First-principles data

formula & case & method & remark & Cl 2p3/2 core-electron binding energy shift (ΔCEBE) relative to Cl bound to Hf in an isolated HfCl$_{4}$ molecule [eV] \\
\hline
bare, unpassivated amorphous HfO$_{2}$ & Cl atom (in Cl3Hf; bonded to Hf, and to Hf of the surface) of reacted HfCl4 (split into Cl3Hf (on Hf and O) and Cl (on Hf)), coverage 0.84 × 10¹⁴ cm⁻² & PBEsol ΔSCF on r2SCAN+rVV10 geometries & not checked against measurements; one small patch, and a learned potential made the glass; other products may be lower & -1.12 \\